Computed values

O3-nickel dioxide (-1.2% biaxial strain in the (0001) plane) was studied in PBE+D3(BJ), where its electron band mass equals 1.03 mₑ.
Within LDA, ordered Hf0.5Zr0.5Ge0.5Si0.5O4 (#82) is found to have an electron band mass of 1.54 mₑ.
GaB5N3P3 (P3m1) (at 4.5 GPa) was studied in r²SCAN+rVV10, where its DOS near E_F (about ±0.4 eV) equals 0.093 states/eV per atom.
Bi2FeAlO6 (#146) (+2% uniaxial strain along [0001]) was studied in PBE (remark: doubtful), where its electron band mass equals 6.34 mₑ.
TaMnB4 (#47) was studied in PET-OMat-S (machine-learned potential), where its Hill shear modulus equals 148.6 GPa, its E_VRH equals 374.9 GPa and its highest zone-center phonon frequency of the computed cell equals 941.6 cm^-1.
WVSe2Te2 (#156) was studied in PBEsol (remark: doubtful: it includes the strain energy of another functional's geometry), where its formation energy from the elements equals -0.39 eV/atom.
TiVSi4 (#22) was studied in PET-OMat-S (machine-learned potential), where its Hill shear modulus equals 119.5 GPa and its E_VRH equals 286.1 GPa.
Within PET-OMat-S (machine-learned potential), HfMoN2 (P-3m1) (+2% biaxial strain in the (0001) plane) is found to have an energy difference ΔE with respect to the unstrained lattice of 8.783 meV per atom and a ⟨σ_∥⟩ (tension positive) of 6.335 GPa.